DFT results

1. β-Li3Sb(100) covered by face-centered cubic Au(111), fit 4: r2SCAN+rVV10 shortest distance across 2.55 Å, interface dipole 2.57 eV
2. interface of AlN with In0.125Al0.875N grown on In0.125Al0.875N(10−10): HSE06 with spin–orbit coupling electron barrier from the first layer into the second -0.710 eV, theoretical first layer's gap 5.45 eV, theoretical second layer's gap 4.41 eV
3. Th4SnO6 (space group #139): r2SCAN formation energy -3.5 eV/atom
4. interface of GaN with AlN grown on Al0.375Ga0.625N(0001): HSE06 with spin–orbit coupling electron barrier from the first layer into the second 1.37 eV, theoretical first layer's gap 3.28 eV, theoretical second layer's gap 5.29 eV [experiment: the interface of AlN with GaN: conduction band offset 1.8 eV (in size, approximate value)]
5. cubic SrTiO3(100) covered by cubic CsF(100): r2SCAN+rVV10 work of separation 0.712 J/m², shortest distance across 1.95 Å, interface dipole -2.08 eV
6. cubic LaRu2(100) on top of cubic SrO(100): r2SCAN+rVV10 with HSE06 band edges (remark: this method failed a lab check: a barrier's change between two metals on one substrate) electron barrier 0.833 eV, hole barrier 3.94 eV
7. hexagonal AlN(0001)A covered by hexagonal Mg(0001): r2SCAN+rVV10 shortest distance across 1.97 Å, interface dipole -1.02 eV
8. 1L-MoSe2/1L-WS2: HSE06 with r2SCAN's spin-orbit shift theoretical lower sheet's gap 2.04 eV, theoretical upper sheet's gap 1.79 eV